Simulation summary

* unimolecular decomposition CClI3⁻ → Cl + CI3⁻ in vacuum: ωB97M-V//ωB97X-D3(BJ) (remark: not checked against measurements) D(0 K) 2.35 eV